Compound & System & Functional & Strain-induced change in total energy [meV per atom] & Mean in-plane normal stress in the tension-positive convention [GPa] \\
\hline
L12 ZrPt3 & -1.5% biaxial strain in the (001) plane & EAM (force field) & 0.126 & -0.226 \\